First-principles data

We ran DFT-r2SCAN on CrMn2Fe6 in No. 12 and found that its formation enthalpy is 0.08 eV per atom.
When AuScSe2 in R-3m is calculated with r²SCAN+rVV10, the Sc-site V_zz is -0.32 ×10²¹ V/m², the electric field gradient asymmetry η at the scandium nucleus is 0.00, the Sc quadrupolar coupling constant C_Q (absolute value) is 1.73 MHz, the highest Sc NQR frequency is 0.370 MHz, the Se-site V_zz is 15.9 ×10²¹ V/m² and the electric field gradient asymmetry η at the selenium nucleus is 0.00.